HSE06 run on HfSiC2(010) surface (space group No. 26), film 18.6 angstroms in thickness finished: ionization energy = 3.96 eV